Calculated properties

With HSE06 hybrid DFT, we obtain for Tc on Hf's site in monoclinic HfO2 (P21/c) (charge +1, spin 1, about C1 symmetry, nucleus: Hf with 7 O at 2.03 to 2.24 Å, 3.41 Å from the atom with the most spin) (remark: hardly checked against measurements for such a metal; the isotropic part lacks core polarization) a principal component of A(¹⁷⁷Hf) with the smallest absolute value of 7.74 MHz, an intermediate-magnitude principal value of the ¹⁷⁷Hf hyperfine tensor of 8.15 MHz and a principal component of A(¹⁷⁷Hf) with the largest absolute value of 9.80 MHz.